1. α-cristobalite SiO2(101) with 4.9 single silanols per nm², reaction O-SbCl2* + H2O → O-SbCl(OH)* + HCl (co-reactant's ligand exchange; following O-H* + SbCl3 → O-SbCl2* + HCl; the grafted Sb is bonded to one O of the surface), 1.63 nm² cell: rev-vdW-DF2//r²SCAN+rVV10 (remark: not checked against measurements) E_ads before reaction (negative = bound) -0.74 eV, ΔE_rxn from the separated reactants to the separated products 0.44 eV, reaction energy from separated reactants to separated products, best site found 0.33 eV, E_rxn with the gaseous product still adsorbed, relative to the separated reactants 0.02 eV, desorption energy of the gas-phase product 0.41 eV
2. Si(111) with all top-layer Si atoms singly H-terminated, reaction Si-H* + Zr(NMe2)4 → Si-Zr(NMe2)3* + HNMe2 (ligand exchange on a hydrogen-ended surface), cell area 1.15 nm²: RPBE//r²SCAN+rVV10 (remark: not checked against measurements) adsorption energy E_ads of the reactant (negative = exothermic) 0.53 eV, ΔE_rxn (separated reactants → separated products) 0.68 eV, net energy change for adsorption plus surface reaction, starting from separated reactants and excluding product desorption 1.17 eV, E_des of the gas-phase product -0.49 eV